MoSi4W (#12), +1% biaxial strain in the (001) plane
functional: PET-OMAD-S (machine-learned potential)
energy relative to the unstrained cell: 3.598 meV/atom
mean in-plane stress, positive in tension: 4.379 GPa